Computed values

We ran PBEsol+DMFT at 600 K with a fixed double counting on YFe2GeC in #63 (double counting: fixed, bands: pbesol, kelvin: 600) and found that its proportion of states on the magnetic ions at the poorer edge of the DMFT band gap, defined as 0 if the gap is absent or set by a broad band is 0.00 %.
We ran DFT (PBEsol) on Ta2Zn4N in P3 and found that its formation enthalpy is -0.4 eV per atom.